{"formula": "ordered Mg₀.₇₅Cd₀.₂₅S", "sg": "P4̄3m, no. 215", "case": "-2.25% uniaxial strain along [001], other dimensions held", "xc": "r2SCAN meta-GGA", "E_strain [meV atom⁻¹]": 2.997, "uniaxial stress σ (positive in tension) [GPa]": -1.718}
{"formula": "Pb₄Se₂SnTe₃", "sg": "R3m, no. 160", "case": "-1.5% biaxial strain in the (0001) plane", "xc": "MACE-MPA-0 (machine-learned potential)", "E_strain [meV atom⁻¹]": 2.543, "mean in-plane stress σ∥ (positive = tensile) [GPa]": -0.827}
{"formula": "ordered MgS₀.₈Te₀.₂", "sg": "I4̄m2, no. 119", "case": "+2% biaxial strain in the (001) plane, other dimensions held", "xc": "MACE-MPA-0 (machine-learned potential)", "E_strain [meV atom⁻¹]": 6.351, "mean in-plane stress σ∥ (positive = tensile) [GPa]": 1.954}
{"formula": "Ba2CaWO6", "sg": "C2/m", "case": "+2% uniaxial strain along [001], other dimensions held", "xc": "DFT (PBEsol)", "E_strain [meV atom⁻¹]": 3.753, "uniaxial stress σ (positive in tension) [GPa]": 4.042}
{"formula": "Pb₂S₃Sn", "sg": "Immm, no. 71", "case": "+1.5% biaxial strain in the (010) plane", "xc": "r2SCAN meta-GGA", "E_strain [meV atom⁻¹]": 5.267, "mean in-plane stress σ∥ (positive = tensile) [GPa]": 2.078}
{"formula": "ordered Ge₀.₂₅Si₀.₇₅", "sg": "P4̄m2, no. 115", "case": "+4.5% shear strain between [100] and [001]", "xc": "Tersoff (force field)", "E_strain [meV atom⁻¹]": 8.995, "τ [GPa]": 3.094}
{"formula": "alpha-OPb", "case": "-1.5% biaxial strain in the (110) plane", "xc": "DFT-LDA", "E_strain [meV atom⁻¹]": 2.620, "mean in-plane stress σ∥ (positive = tensile) [GPa]": -1.498}
{"formula": "CaO", "case": "+5.4% shear strain between [110] and [001]", "xc": "r2SCAN+D4", "E_strain [meV atom⁻¹]": 9.931, "τ [GPa]": 4.307}
{"formula": "ordered Sc₀.₄In₀.₂Al₀.₄N", "sg": "C2/m, no. 12", "case": "+2% biaxial strain in the (001) plane, other dimensions held", "xc": "DFT (PBEsol)", "E_strain [meV atom⁻¹]": 12.40, "mean in-plane stress σ∥ (positive = tensile) [GPa]": 9.116}
{"formula": "KRbTl2O2", "sg": "Cm", "case": "-2.4% biaxial strain in the (010) plane, other dimensions held", "xc": "DFT (PBEsol)", "E_strain [meV atom⁻¹]": 5.071, "mean in-plane stress σ∥ (positive = tensile) [GPa]": -1.500}
{"formula": "Tl2Ga2Se3Te", "sg": "R3m", "case": "+2.4% biaxial strain in the (0001) plane", "xc": "r2SCAN+D3(BJ)-ATM", "E_strain [meV atom⁻¹]": 8.049, "mean in-plane stress σ∥ (positive = tensile) [GPa]": 1.763}
{"formula": "Ga3Al2N4P", "sg": "Cm", "case": "+1% biaxial strain in the (010) plane", "xc": "r2SCAN meta-GGA", "E_strain [meV atom⁻¹]": 2.835, "mean in-plane stress σ∥ (positive = tensile) [GPa]": 3.626}
{"formula": "Al2CO", "sg": "P-4m2", "case": "-1% biaxial strain in the (001) plane", "xc": "DFT-LDA", "E_strain [meV atom⁻¹]": 1.648, "mean in-plane stress σ∥ (positive = tensile) [GPa]": -2.311}
{"formula": "BeCN₂", "sg": "I4̄m2, no. 119", "case": "+2% uniaxial strain along [001], other dimensions held", "xc": "PET-OMat-S (machine-learned potential)", "E_strain [meV atom⁻¹]": 5.166, "uniaxial stress σ (positive in tension) [GPa]": 8.626}
{"formula": "CrMo₂W", "sg": "F4̄3m, no. 216", "case": "-1.5% biaxial strain in the (001) plane", "xc": "DFT-LDA", "E_strain [meV atom⁻¹]": 11.82, "mean in-plane stress σ∥ (positive = tensile) [GPa]": -9.348}
{"formula": "SSe₅Sn₃", "sg": "R3, no. 146", "case": "+2.4% shear strain between [1-100] and [11-20]", "xc": "MACE-MPA-0+D3(BJ) (machine-learned potential)", "E_strain [meV atom⁻¹]": 1.464, "τ [GPa]": 0.780}
{"formula": "BSi2P", "sg": "I-42d", "case": "-1.2% uniaxial strain along [100]", "xc": "DFT-LDA", "E_strain [meV atom⁻¹]": 1.264, "uniaxial stress σ (positive in tension) [GPa]": -2.216}
{"formula": "BaO₂", "sg": "Cmcm, no. 63", "case": "-3.6% uniaxial strain along [010]", "xc": "GAM", "E_strain [meV atom⁻¹]": 0.792, "uniaxial stress σ (positive in tension) [GPa]": -0.188}
{"formula": "CsCl-type InRh", "case": "-2% biaxial strain in the (001) plane", "xc": "HSE06 hybrid DFT", "remark": "doubtful", "E_strain [meV atom⁻¹]": -2.234}
{"formula": "SiCN2", "sg": "Pmn21", "case": "+3% biaxial strain in the (001) plane, other dimensions held", "xc": "r2SCAN meta-GGA", "E_strain [meV atom⁻¹]": 26.83, "mean in-plane stress σ∥ (positive = tensile) [GPa]": 15.84}
{"formula": "Cl₂Pb", "sg": "P2₁/m, no. 11", "case": "+1.5% biaxial strain in the (100) plane, other dimensions held", "xc": "r2SCAN meta-GGA", "E_strain [meV atom⁻¹]": 2.225, "mean in-plane stress σ∥ (positive = tensile) [GPa]": 0.766}
{"formula": "AlAs₃BGa", "sg": "P3m1, no. 156", "case": "+3% biaxial strain in the (0001) plane", "xc": "r2SCAN meta-GGA", "E_strain [meV atom⁻¹]": 19.13, "mean in-plane stress σ∥ (positive = tensile) [GPa]": 4.906}
{"formula": "BeO", "sg": "P4₂/mnm, no. 136", "case": "+3% uniaxial strain along [100]", "xc": "DFT (PBEsol)", "E_strain [meV atom⁻¹]": 5.310, "uniaxial stress σ (positive in tension) [GPa]": 8.076}
{"formula": "In5Al2P4As3", "sg": "R3m", "case": "+1.6% biaxial strain in the (0001) plane", "xc": "GFN1-xTB (tight binding)", "E_strain [meV atom⁻¹]": 4.246, "mean in-plane stress σ∥ (positive = tensile) [GPa]": 1.665}